Calculated properties

Within HISS+SOC, a (110)-oriented slab of LaYInGa (thickness ≈ 8 Å) is found to have a density of states within about 0.2 eV of the Fermi energy of 0.823 states/eV per atom.
Within DFT-LDA, the (100) surface of CoAlGe (P4/nmm) (t$_{film}$ = 7.8 Å) is found to have a density of states within about 0.2 eV of the Fermi energy of 0.665 states/eV per atom and a largest atomic spin magnetic moment of 0.000 μB.
Within DFT (PBEsol), the (0001) surface of Pt$_{3}$AuSb$_{8}$ (R$\bar{3}$) (t$_{film}$ = 11.3 Å) is found to have a density of states within about 0.2 eV of the Fermi energy of 0.459 states/eV per atom.
Within HSE06 hybrid DFT, a (100)-oriented slab of CoSn$_{2}$ (≈13 Å thick, Sn → Zr substitution at the outermost Sn sites) is found to have a density of states within about 0.2 eV of the Fermi energy of 0.505 states/eV per atom.
Mg5PdAg4 (P4/mmm) was studied in DFT (PBEsol), where its density of states within about 0.2 eV of the Fermi energy equals 0.311 states/eV per atom.
The (110) surface of Ba$_{2}$Ca$_{3}$Ag$_{2}$ (C2/m) (t$_{film}$ = 4.2 Å) was studied in MS0, where its density of states within about 0.2 eV of the Fermi energy equals 0.959 states/eV per atom.
Within MS-B86bl, the (100) surface of ordered W$_{0.8}$Mo$_{0.2}$ (I4/m) (t$_{film}$ = 10.6 Å) is found to have a density of states within about 0.2 eV of the Fermi energy of 0.705 states/eV per atom.
Within HISS+SOC, Zr$_{2}$MoGe$_{2}$ (P4/mbm) is found to have a density of states within about 0.2 eV of the Fermi energy of 0.216 states/eV per atom.
Within DFT (PBEsol), the (101) surface of LuPb$_{2}$ (I4/mmm) (t$_{film}$ = 10.9 Å) (remark: doubtful) is found to have a density of states within about 0.2 eV of the Fermi energy of 0.859 states/eV per atom.
A (001)-oriented slab of Sc$_{3}$Ir$_{2}$Ga$_{4}$ (approximately 14 Å thick, indexed in the ordered unit cell, with Pb on the outermost Ga sites) was studied in rev-vdW-DF2, where its density of states within about 0.2 eV of the Fermi energy equals 0.421 states/eV per atom.
A (110)-oriented slab of Hf$_{3}$MoRu$_{2}$ (≈11 Å thick, Ru → Ir substitution at the outermost Ru sites) was studied in r2SCAN meta-GGA, where its density of states within about 0.2 eV of the Fermi energy equals 0.838 states/eV per atom.
Within HSE06 hybrid DFT, a (10$\bar{1}$0)-oriented slab of ordered TaW$_{4.5}$Mo$_{0.5}$ (~8 Å thick ({211} of the parent cubic lattice), outermost W replaced by Nb) (remark: doubtful) is found to have a density of states within about 0.2 eV of the Fermi energy of 0.523 states/eV per atom.
The (110) surface of NbNi$_{2}$Al (P4/mmm) (t$_{film}$ = 5.9 Å) was studied in optB88-vdW (remark: doubtful), where its density of states within about 0.2 eV of the Fermi energy equals 0.651 states/eV per atom.
The (100) surface of CrP2 (C2/m) (17.6 Å film) was studied in DFT-LDA, where its density of states within about 0.2 eV of the Fermi energy equals 0.393 states/eV per atom.
Mo$_{2}$IrNiGe$_{2}$ (P$\bar{4}$m2) was studied in HSE06 hybrid DFT, where its density of states within about 0.2 eV of the Fermi energy equals 0.587 states/eV per atom.
The (10$\bar{1}$0) surface of Y$_{3}$PtGa$_{3}$Sn$_{2}$ (P$\bar{6}$2m) (t$_{film}$ = 12.5 Å) was studied in optB88-vdW (remark: doubtful), where its density of states within about 0.2 eV of the Fermi energy equals 0.389 states/eV per atom.
In2Sb2Se3Te3 (P1) was studied in TM, where its density of states within about 0.2 eV of the Fermi energy equals 0.253 states/eV per atom.
Within DFT (PBEsol), the (010) surface of Pd$_{2}$NiTe$_{6}$ (C2/m) (t$_{film}$ = 8.0 Å) is found to have a density of states within about 0.2 eV of the Fermi energy of 0.504 states/eV per atom.
Within WC, the (110) surface of CoAgAl2 (Fm-3m) (6.4 Å film) is found to have a density of states within about 0.2 eV of the Fermi energy of 0.570 states/eV per atom.
The (10$\bar{1}$0) surface of Y$_{3}$Au$_{2}$Ag$_{3}$ (P$\bar{6}$2m) (t$_{film}$ = 12.8 Å) was studied in HSE06 hybrid DFT, where its density of states within about 0.2 eV of the Fermi energy equals 0.628 states/eV per atom.
Within DFT (PBEsol), LaPd$_{2}$SbP (P4/nmm) (remark: doubtful) is found to have a density of states within about 0.2 eV of the Fermi energy of 0.350 states/eV per atom.
Within DFT (PBEsol), the (11$\bar{2}$0) surface of SrPtAs (P$\bar{6}$m2) (t$_{film}$ = 8.5 Å) is found to have a density of states within about 0.2 eV of the Fermi energy of 0.737 states/eV per atom.
Within HSE06 hybrid DFT, a (001) film of HfCoAl2 (about 13 Å thick (on the ordered crystal's own axes)) is found to have a density of states within about 0.2 eV of the Fermi energy of 0.218 states/eV per atom.
A (001) film of Hf2Ta3 (about 9 Å thick ({433} on the underlying cubic axes), with Zr for the outermost Hf) was studied in HSE06 hybrid DFT, where its density of states within about 0.2 eV of the Fermi energy equals 0.761 states/eV per atom.